| Crystal | Symmetry | Theory | Formation energy per atom [eV per atom] | experiment |
|---|---|---|---|---|
| cuprous oxide (Cu2O) | Aem2 | r²SCAN+U | -0.54 | Cu2O (cubic, Pn-3m): formation enthalpy = -171 kJ/mol |